With r2SCAN + SOC, we obtain for hexagonal RhTe [P63/mmc] (relaxed using the r2SCAN functional) a mean Fermi velocity of 6.38 ×10⁵ m/s.
With r2SCAN + SOC, we obtain for Hf2Ga3 [Fdd2] (r2SCAN structure, axes c < a < b) a mean Fermi velocity of 4.71 ×10⁵ m/s.
With PBEsol, we obtain for AlB2-type TiB2 [P6/mmm] (r2SCAN structure) a mean Fermi velocity of 6.20 ×10⁵ m/s.
Calculations on cubic Au4Al [P213] (relaxed using the r2SCAN functional) with HSE06 yield a mean Fermi velocity of 6.59 ×10⁵ m/s.
Calculations on tetragonal LiPd2Tl [I4/mmm] (relaxed using the r2SCAN functional) with HSE06 yield a mean Fermi velocity of 12.3 ×10⁵ m/s.
Calculations on cubic Ta3Ni2Si [Fd-3m] (relaxed using the r2SCAN functional) with PBEsol yield a mean Fermi velocity of 1.47 ×10⁵ m/s.
With r2SCAN, we obtain for hexagonal BaSn3 [P63/mmc] (relaxed using the r2SCAN functional) a mean Fermi velocity of 10.2 ×10⁵ m/s.
Calculations on cubic PdBe5 [F-43m] (relaxed using the r2SCAN functional) with r2SCAN yield a mean Fermi velocity of 5.30 ×10⁵ m/s.
With r2SCAN + SOC, we obtain for hexagonal ScNiSn [P-62m] (relaxed using the r2SCAN functional) a mean Fermi velocity of 4.91 ×10⁵ m/s.
Calculations on orthorhombic CaPtSi [Pnma] (geometry optimized at the r²SCAN level, axis convention b < a < c) with r2SCAN + SOC yield a mean Fermi velocity of 5.36 ×10⁵ m/s.
With r2SCAN + SOC, we obtain for rhombohedral LiSnS2 [R-3m] (relaxed using the r2SCAN functional) (remark: the lattice has imaginary phonons at 295 K in one or more functionals) a mean Fermi velocity of 5.19 ×10⁵ m/s.
Calculations on NiAs-type PtBi (relaxed using the r2SCAN functional) with PBEsol yield a mean Fermi velocity of 9.97 ×10⁵ m/s.
Calculations on hexagonal LaAuCd [P-62m] (relaxed using the r2SCAN functional) with r2SCAN yield a mean Fermi velocity of 4.31 ×10⁵ m/s.
With HSE06, we obtain for hexagonal Ba2NiSi3 [P-62m] (relaxed using the r2SCAN functional) a mean Fermi velocity of 5.68 ×10⁵ m/s.
With r2SCAN, we obtain for orthorhombic LuPt2Si [Pnma] (crystal structure from r²SCAN, lattice constants ordered c < b < a) a mean Fermi velocity of 4.52 ×10⁵ m/s.
Calculations on hcp Ru [P63/mmc] (r2SCAN structure) with r2SCAN + SOC yield a mean Fermi velocity of 7.47 ×10⁵ m/s.